Computed values

We ran r2SCAN on a (10-10)-oriented surface of Pt₂NiAl₄ in R-3m (6.0 Å thick layer) and found that its specific surface energy is 1.79 J/m^2.
We ran r2SCAN on a (001)-oriented surface of RhPt₂Bi₄ in C2/m (12.1 Å thick layer) and found that its specific surface energy is 1.04 J/m^2.